Computed values

According to PET-OMat-S (machine-learned potential), CdSnTe3 (R3m) has a G_Hill of 10.91 GPa, a Young's modulus E in the Hill approximation of 30.16 GPa, an elastic stiffness constant C11 of 58.90 GPa, an elastic stiffness constant C12 of 34.40 GPa, an elastic stiffness constant C13 of 33.98 GPa and an elastic stiffness constant C33 of 59.78 GPa.
At the SevenNet-0 (machine-learned potential) level, NbTaLi2O6 (R-3) shows a G_Hill of 81.19 GPa, a Young's modulus E in the Hill approximation of 200.5 GPa, an ω_max(Γ) of the simulation cell of 858.8 cm⁻¹, an isotropic Poisson ratio (VRH) of 0.235, a longitudinal acoustic velocity (polycrystalline average) of 6.361 km/s and a S-wave velocity of the polycrystalline material of 3.744 km/s.